free-standing (001) slab of tetragonal (P42/nmc) Hf0.5Zr0.5O2 with 8 cation layers, 3.6 x 3.6 x 5.2 Å reference cell for hkl, interleaved Hf and Zr planes, top and bottom surfaces each with 2 H2O adsorbed per 26 Å² cell by r2SCAN+rVV10 (remark: the same calculation in HSE06 missed its lab check; it may have no barrier to the lower form; sensitive to the arrangement of H; only metastable; the k-mesh can miss a band edge) → ionisation energy (from the bulk band edge, face with the higher vacuum level) 6.23 eV, ionisation energy (from the bulk band edge, face with the lower vacuum level) 5.41 eV